Task: estimate the hybrid DFT (HSE06) result for a C atom (bonded to 1 B at 1.64 Å and 3 Si at 1.90 to 1.91 Å; bonded to the added B; 1.3 Å into the 4H-SiC from the interface at the Si face (0001) of 4H-SiC) at a Si dangling bond (backed by three C) with B in place of the Si (charge 0; 1.2 Å into the 4H-SiC from the interface at the Si face (0001) of 4H-SiC) in a stack of SiO2/4H-SiC structure with polar interfaces (remark: one small model of the interface).
Answer: intrinsic-atomic-orbital (IAO) charge of C (ground state) -0.90 e